First-principles data

1. Au(111) (clean surface), ordered monolayer of the phosphonic acid C18H39O3P (R-PO(OH)2 → RPO3* + H2, R = octadecyl), coverage 4.58 molecules nm⁻², 1 per surface cell: rev-vdW-DF2 (remark: this kind of calculation missed its lab check; such changes were mostly too negative; without the herringbone reconstruction) ΔWF upon coating -0.06 eV